First-principles data

## H at an interstitial site in amorphous In-Ga oxide (In:Ga = 1:5 at. ratio), charge state -1, OH group bound to Ga (1.86 Å) and In (2.32 Å) through O, H···O distance to the next O 1.79 Å
r2SCAN meta-GGA results
remark: a learned potential made the glass; this method's wavenumbers just missed their lab check
harmonic O-H stretch wavenumber: 3245 cm-1
O-H bond length: 0.989 Å
Bader charge of H: 0.62 e

## a-SiBCN containing 8 at.% H (Si$_{28}$B$_{24}$N$_{54}$C$_8$H$_{10}$ cell), one H2O molecule
transition-state theory on r2SCAN on r2SCAN+rVV10 geometries results
remark: not checked against measurements; the glass is a bond-switching model; may hold only below about 10^-3 Pa; for the intact gas, which may also react with the glass; may be too low, as a cell with no path isn't counted; uncertain by an order of magnitude or more; a real film may be far more permeable; in some cells what the saddle joins is unconfirmed, or the barrier is only a lower bound for its path, or a lower path may be missing, or the gas only turns or shifts at the saddle
log10 of the permeability in mol/(m s Pa) (dilute gas, 25 °C, median over 4 cells): -24.9

## a-InGaZnO$_4$ (cooling rate 3 K/ps), O atom (bonded to 1 In, 1 Ga and 1 Zn; to 1 In, 1 Ga and 2 Zn without the defect; 2.45 Å from the defect) at an O vacancy holding two H (charge +2; as one H on metal and a hydroxyl; the missing O was bonded to 1 In, 1 Ga and 1 Zn; nearest metals In at 2.0 Å, Ga at 2.0 Å, Zn at 2.5 Å, Zn at 2.9 Å and Ga at 2.9 Å)
r2SCAN meta-GGA results
remark: such values missed their lab check; a learned potential made the glass
quadrupole coupling C_Q of ¹⁷O: -4.46 MHz
field-gradient asymmetry η: 0.76

## gas-phase dissociation GaMe2(OiPr) → GaMe(OiPr) + CH3
PBE0-D3(BJ)//ωB97X-D3(BJ) results
remark: not checked against measurements
bond dissociation energy at 0 K: 3.08 eV

## SiO2 [P3121], α-quartz structure, in hydrostatic tension
r2SCAN meta-GGA results
triaxial modulus 3B (three times the bulk modulus): 113 GPa

## [MoF$_2$(OH)$_2$(H$_2$O)$_2$]- in aqueous media, octahedral, S = 3/2
B3LYP-D4/C-PCM with no outer waters results
O-H bond length of the most positive H: 0.972 Å
zero-point energy: 200.7 kJ/mol
coordination number of Mo: 6

## monoclinic hafnia, substitutional C impurity at the O site, O site, CN = 3 (Hf), d$_{avg}$ = 2.08 Å, M = 1 μB (q = +5), 0 μB (q = +4)
DD-r2SCAN results
remark: it has rearranged away from the named sites; one charge is never the lowest (negative U); such values missed their lab check
relaxation energy (charge +4, from the geometry of charge +5): 3.15 eV

## an O vacancy near the interface of amorphous Al2O3 on amorphous InGaZnO4, 0.6 Å into the amorphous Al2O3 from interface 1, total charge 0, reaction: the O vacancy + H2 → 2 H on its cations
r2SCAN+rVV10 + transition-state theory with a kT/h prefactor results
remark: one path at one site in one model; may include a change elsewhere in the stack; its electrons have left the vacancy; not checked against measurements
log10 of the zero-point-corrected reverse rate per second (at 125 °C): 2.2
log10 of the zero-point-corrected reverse rate per second (at 400 °C): 6.8

## amorphous indium gallium zinc oxide with an atomic ratio of In:Ga:Zn = 3:1:2, Zn atom (bonded to 4 O at 1.88 to 2.17 Å), quenched sample no. 5, free of defects
r2SCAN meta-GGA results
remark: such values missed their lab check; a learned potential made the glass
quadrupole coupling C_Q of ⁶⁷Zn: 39.2 MHz
field-gradient asymmetry η: 0.35

## CuAu-I GaAlAs$_2$, substitutional Ti impurity at the Ga site, atomically ordered alloy
HSE06 hybrid DFT results
remark: this method missed its lab check
highest stable charge: 1 e
lowest stable charge: -1 e

## gaseous TiCl3I⁻, doublet, anion of: trichloroiodotitanium
ωB97X-D3(BJ) results
Ti-Cl distance (center to ligand): 2.272 Å
Ti-I distance: 2.638 Å
smallest Cl-Ti-Cl angle: 106 degrees
largest Cl-Ti-Cl angle: 114 degrees
smallest Cl-Ti-I angle: 106 degrees
largest Cl-Ti-I angle: 110 degrees

## free-standing (100) slab of polar orthorhombic (Pca21) Hf$_{0.5}$Zr$_{0.5}$O$_2$ with 5 cation layers, bare faces, alternately stacked Hf and Zr planes, polar direction parallel to c
r2SCAN+rVV10 results
remark: the same calculation in HSE06 missed its lab check; the k-mesh can miss a band edge
ionisation energy (from the bulk band edge, polarization's positive face): 7.81 eV
ionisation energy (from the bulk band edge, polarization's negative face): 7.94 eV

## amorphous Ga$_2$O$_3$, O atom (bonded to 3 Ga; 3.35 Å from the defect) at an O vacancy (charge 0; the missing O was bonded to 3 Ga; nearest metals Ga at 1.7 Å, Ga at 1.9 Å, Ga at 3.1 Å, Ga at 3.2 Å and Ga at 3.7 Å)
LAK on r2SCAN geometries results
remark: such values missed their lab check; a learned potential made the glass; includes a lasting rearrangement of the glass
quadrupole coupling C_Q of ¹⁷O: 6.30 MHz

## surface reaction AlI(ads) → Al(ads) + I(ads) on Mo(110)
RPBE//rev-vdW-DF2 results
remark: this method puts whole depositions too far uphill
reaction energy (each species adsorbed separately): -0.48 eV

## dissociative electron capture by CBr to give C + Br⁻ in the gas phase
r2SCAN-D4//ωB97X-D3(BJ) results
remark: not checked against measurements
thermochemical threshold energy at 0 K: 0.26 eV

## dangling bond of N3≡Ga• type near the Si$_3$N$_4$ interface with both polar faces of GaN, 0.6 Å into the GaN from interface 1, the Ga face, (0001), of GaN against Si3N4, total charge 0, reaction: Ga-H + HF → Ga-F + H2
HISS + transition-state theory with a kT/h prefactor results
remark: one path at one site in one model; not checked against measurements
log10 of the zero-point-corrected reverse rate per second (at 125 °C): 0.9
log10 of the zero-point-corrected reverse rate per second (at 400 °C): 6.0

## Si$_3$N$_4$(0001) (β phase, NH$_2$: 6.0 nm⁻², NH: 6.0 nm⁻²), Cl atom (bonded to Nb; accepting 2 H bonds from N; one of 5 alike) of intact adsorbed NbCl5, areal coverage of 0.67 per square nanometer
HSE06 ΔSCF on r2SCAN+rVV10 geometries results
remark: its lab check passed, but had no case like this; less sure, as electrons probably drifted into a level that the hole pulls down
core-level Cl 2p3/2 binding energy (from the vacuum level of the adsorbate-free surface, calibrated to one measured line): 203.16 eV

## silicon carbide (SiC) [#216], under uniaxial tension along [111], all other stress components relaxed
r2SCAN meta-GGA results
lowest phonon frequency (over a small supercell's wavevectors without the translations, negative if imaginary, at 12.5% tensile strain): 8.26 THz

## a single W adatom on bare Si(100), with buckled dimers (p(2×2))
rev-vdW-DF2 results
remark: the same calculation in r2SCAN+rVV10 missed its lab check on barriers; it lies within the top layers, so is no ordinary adatom; assumes that the spin changes freely along the path
hopping diffusion barrier in the easiest direction: 2.461 eV

## gaseous Mo(CO)4(NMe3), name: tetracarbonyl(trimethylamine)molybdenum
ωB97M-V//ωB97X-D3(BJ) results
root-mean-square radius of the extra electron's orbital in the relaxed anion: 2.2 Å

## O dangling bond on an O with a single Al neighbor near the interface of amorphous Al$_2$O$_3$ on single-layer WSe$_2$, 1.0 Å from interface 2 on the amorphous Al$_2$O$_3$ side
TASK results
remark: one site in one model; one charge is only metastable; a nearby site is lower; a lower state of another sort isn't counted; the defect moves or rebonds away from this site; the same calculation in HSE06 missed its lab check
transition level above valence band of monolayer WSe2 (0/-1): -0.83 eV

## oxygen transfer from HCHO* to the Sc/Si-terminated ScSi(010) surface (c < a < b axis convention) to give CH$_2$* and O*
rev-vdW-DF2 results
remark: not checked against measurements; the program warned about an electronic state
reaction energy (each species adsorbed separately): -0.63 eV

## amorphous In-Zn oxide (In:Zn = 1:1), Zn atom (bonded to 5 O at 1.98 to 2.14 Å), defect-free, quenched sample 2
LAK on r2SCAN geometries results
remark: such values missed their lab check; a learned potential made the glass
quadrupole coupling C_Q of ⁶⁷Zn: 14.4 MHz

## the gas-phase ion-pair formation e⁻ + MoCl3(NCMe) → MoCl2(NCMe)⁺ (rearranged) + Cl⁻ + e⁻, NCMe: acetonitrile
ωB97M-V//ωB97X-D3(BJ) results
remark: not checked against measurements
thermochemical threshold energy at 0 K: 6.92 eV

## α-aluminum oxide, substitutional Ce impurity at the Al site, direction-averaged, defect charge +1, carrier-phonon scattering not included
HSE06 (partly with r2SCAN force constants) + T-matrix and Boltzmann transport results
remark: the same calculation in r2SCAN missed its lab check on dopants that give free carriers; the defect's scattering is probably a little low; may not be converged in the phonon mesh
lattice thermal conductivity at 300 K (1e17 defects/cm³): 37.3 W/(m K)
lattice thermal conductivity at 300 K (1e18 defects/cm³): 36.9 W/(m K)
lattice thermal conductivity at 300 K (1e19 defects/cm³): 34.4 W/(m K)
lattice thermal conductivity at 300 K (1e20 defects/cm³): 24.5 W/(m K)
lattice thermal conductivity at 300 K (1e21 defects/cm³): 10.1 W/(m K)

## ligand-transfer intermediate in the gas-phase reaction MoOCl$_4$ + BH$_3$ → MoH(O)Cl$_3$ + BH$_2$Cl, spin singlet, original and newly formed bonds coexisting
ωB97X-D3(BJ) results
B-Cl distance (bond that the reaction forms): 1.86 Å
B-Cl Mayer bond order (bond that the reaction forms): 0.88

## amorphous HfO2 between TiN(001) electrodes with 5.2 more O per nm², Hf atom (bonded to 6 O at 1.96 to 2.54 Å; 2.6 Å from the defect's centre; 5.5 Å into the amorphous HfO2 from the electrode's outer plane) at an O vacancy (4.2 Å into the amorphous HfO2 from the electrode's outer plane) in a stack
r2SCAN ΔSCF results
remark: atoms' shifts narrowly missed their lab check; one small model of the interface; the stack has a lower, rebuilt form; includes a wider rearrangement of the stack; atoms move off their sites; the defect has rebonded away from its first site; the shift's zero is unsure by a few tenths of an eV; the frozen core made Hf's shifts 21% too large in test molecules
core-level Hf 4f binding-energy shift (relative to the mean line 3 to 5.5 Å from the metal in the amorphous HfO2 without the defect): 0.19 eV

## rock-salt magnesia, substitutional N impurity at the O site neighboring a substitutional F impurity at the O site, lowest-energy configuration for each charge state
HSE06 hybrid DFT results
remark: the supercell may bias an open shell's anisotropy; not checked against measurements
lowest principal value of the elastic dipole (positive if it expands the crystal) (charge +1, Fermi level at the valence band top): 3.3 eV
middle principal value of the elastic dipole (positive if it expands the crystal) (charge +1, Fermi level at the valence band top): 4.8 eV
highest principal value of the elastic dipole (positive if it expands the crystal) (charge +1, Fermi level at the valence band top): 7.7 eV

## F/diamond(100), coverage 19.8 F nm⁻², adsorbed on the clean 2×1 reconstruction with symmetric dimers, reaction F(g) → F(surface), A = 1.01 nm² per surface cell
RPBE//r2SCAN+rVV10 results
remark: r2SCAN+rVV10 missed its lab check on metals; a rebuilt layer, which a real surface needn't reach; r2SCAN+rVV10's magnetism here may be an artefact; this coverage is unstable against its neighbours, or a lower structure was missed
mean reaction energy (from zero up to this coverage): -3.58 eV

## product complex for the gas-phase ligand-exchange reaction RhCl(PF3)2 + Zn(C2H5)2 → Rh(C2H5)(PF3)2 + Zn(C2H5)Cl, multiplicity = 1
ωB97X-D3(BJ) results
Rh-Cl distance (bond that the reaction breaks): 2.44 Å
Rh-Cl Mayer bond order (bond that the reaction breaks): 0.50
Zn-C distance (bond that the reaction breaks): 2.89 Å
Zn-C Mayer bond order (bond that the reaction breaks): 0.08
Rh-C distance (bond that the reaction forms): 2.10 Å
Rh-C Mayer bond order (bond that the reaction forms): 0.84

## bare monoclinic ZrO2(-111), ordered monolayer of the sulfonic acid C18H38O3S (R-SO3H → RSO3* + H*, R = octadecyl, H* on a surface anion), 2.25 molecules per nm², 1 per cell
optB88-vdW on rev-vdW-DF2 geometries results
remark: this kind of calculation missed its lab check; such changes were mostly too negative
change in work function on coating (the step in the vacuum level, with no band bending): -1.05 eV

## NbReSi [#189], r2SCAN-optimized geometry
HSE06 + Boltzmann transport with a constant mean free path results
remark: the same calculation in r2SCAN missed its lab check; so anisotropic that a polycrystal's value can lie far from the mean
apparent carrier density from the size of the mean Hall coefficient at 295 K: 2.53 ×10²² cm⁻³
Hall mobility at 295 K per nm of mean free path: 1.27 cm²/(V s)